TaS2, sheet, two layers, turned 180°, S over a hollow | r²SCAN | work function 6.09 eV
C, atomically thin sheet | rSCAN (remark: doubtful) | work function 4.39 eV
NbSeTe, atomically thin sheet, bilayer, 180° twist, Se above a hollow site | SCAN (remark: doubtful) | work function 5.05 eV
BiBrInP, atomically thin sheet, 2L, θ = 180°, Bi atop P | PBE+D3 (remark: doubtful) | work function 5.01 eV
Te2V, atomically thin sheet, 180°-twisted bilayer, Te-on-Te stacking | LDA (remark: doubtful) | work function 4.90 eV
Br2Fe, atomically thin sheet, parallel-stacked bilayer, Br on top of Fe | rev-vdW-DF2 | work function 5.42 eV
GeSb2Te4, atomically thin sheet, bilayer, 0° twist, Te over deeper-lying Te | LDA (remark: doubtful) | work function 4.45 eV
SeTeV, atomically thin sheet, parallel-stacked bilayer, Se on top of Te | vdW-DF (remark: doubtful) | work function 4.80 eV
ZrTe2, sheet, two layers, turned 180°, Te over Te | LDA | work function 5.15 eV
SSeV, atomically thin sheet, 2L, θ = 180°, Se atop V | LDA (remark: doubtful) | work function 5.74 eV